With r2SCAN+rVV10, we obtain for a free-standing slab model of the anatase (I41/amd) TiO2 (101) surface containing 4 cation layers (pristine surfaces, ε_biaxial = -2%) (remark: not checked against measurements; these methods wrongly put other TiO2 phases below rutile) an energy relative to the bulk rutile (P42/mnm) phase without strain of 263.8 meV per cation and an energy of the equally strained crystal that it was cut from relative to the bulk rutile (P42/mnm) phase without strain of 20.9 meV per cation.